Simulation summary

MgGeN2 (R-3m, No. 166), +1.6% uniaxial strain along [0001]; PBE; mean transverse strain ε_trans: -0.122 %